r2SCAN+rVV10//rev-vdW-DF2 gives H$_2$ adsorbed on CO-precovered Mo(110) with 12.5 CO per nm² (1.12 nm² surface supercell) (remark: the same calculation in rev-vdW-DF2 missed its lab check on clean surfaces; it may split as it lands; it binds differently on the clean surface) an adsorption energy penalty vs. the clean surface (positive = weaker binding) of 0.46 eV.

rev-vdW-DF2 gives atomic O adsorbed on Ru(0001) precovered with 1.3 chd per nm² (1.59 nm² cell, chd: 1,3-cyclohexadiene) (remark: this method missed its lab check on clean surfaces; the search may have missed a lower arrangement of the layer; the clean surface's cell may differ in width) an adsorption energy penalty vs. the clean surface (positive = weaker binding) of 0.01 eV.

optB88-vdW//rev-vdW-DF2 predicts that N$_2$H$_4$ coadsorbed with acac on Rh(111) (acac preadsorbed at 1.9 nm⁻²) (1.57 nm² cell, acac: acetylacetonate) (remark: the same calculation in rev-vdW-DF2 missed its lab check on clean surfaces; the clean surface's cell may differ in width) has an adsorption energy penalty vs. the clean surface (positive = weaker binding) of -0.54 eV.

RPBE//rev-vdW-DF2 gives AlH(CH3) adsorbed on Al-terminated θ-CuAl2(001) precovered with 2.2 acac per nm² (1.83 nm² cell, acac: acetylacetonate) (remark: the same calculation in rev-vdW-DF2 missed its lab check on clean surfaces; the surface itself rearranges; the layer has a lower arrangement that the search missed; the clean surface's cell may differ in width) an adsorption energy penalty vs. the clean surface (positive = weaker binding) of 0.50 eV.

r2SCAN+rVV10//rev-vdW-DF2 predicts that H$_2$ coadsorbed with acac on Ir(111) (acac preadsorbed at 1.9 nm⁻²) (1.61 nm² cell, acac: acetylacetonate) (remark: the same calculation in rev-vdW-DF2 missed its lab check on clean surfaces; an adsorbed state may be short-lived; the clean surface's cell may differ in width) has an adsorption energy penalty vs. the clean surface (positive = weaker binding) of -0.04 eV.